First-principles data

| Compound | Space group | Method | Remark | Result |
|---|---|---|---|---|
| Fe2Te4O11 | P21/c | HSE | - | electronic part of the relative permittivity (ε_el) 4.47; index of refraction 2.11; double refraction 0.057; below-bandgap Fresnel reflectance 0.128; optical polarizability 31.5 Å³ per formula unit |
| Cs4B9S9 | P-1 | r²SCAN | - | electronic part of the relative permittivity (ε_el) 3.37; ionic dielectric constant 3.06; index of refraction 1.83; double refraction 0.072; below-bandgap Fresnel reflectance 0.087; optical polarizability 57.2 Å³ per formula unit |
| Al2SrSe2S2 | Cccm | HSE | - | electronic part of the relative permittivity (ε_el) 4.59; index of refraction 2.14; double refraction 0.181; below-bandgap Fresnel reflectance 0.132; optical polarizability 22.7 Å³ per formula unit |
| SrCa3Sn4O12 | Pm | r²SCAN | - | electronic part of the relative permittivity (ε_el) 3.95; ionic dielectric constant 12.2; index of refraction 1.99; double refraction 0.009; below-bandgap Fresnel reflectance 0.109; optical polarizability 29.9 Å³ per formula unit |
| SnMoF6 | C2/m | r2SCAN+U and HSE06 | has imaginary modes | electronic part of the relative permittivity (ε_el) 2.58; ionic dielectric constant 14.7; index of refraction 1.60; double refraction 0.017; below-bandgap Fresnel reflectance 0.054; optical polarizability 12.3 Å³ per formula unit |
| titanium tin oxide (TiSn2O6) | P42/mnm | r²SCAN | - | electronic part of the relative permittivity (ε_el) 4.89; ionic dielectric constant 18.4; index of refraction 2.21; double refraction 0.138; below-bandgap Fresnel reflectance 0.142; optical polarizability 14.0 Å³ per formula unit |
| Pb2LiB5O10 | P21/m | HSE | - | electronic part of the relative permittivity (ε_el) 3.26; index of refraction 1.80; double refraction 0.042; below-bandgap Fresnel reflectance 0.082; optical polarizability 20.9 Å³ per formula unit |
| Ba2La3Si3O12F | P63/m | r²SCAN | - | electronic part of the relative permittivity (ε_el) 3.28; ionic dielectric constant 9.56; index of refraction 1.81; double refraction 0.004; below-bandgap Fresnel reflectance 0.083; optical polarizability 32.6 Å³ per formula unit |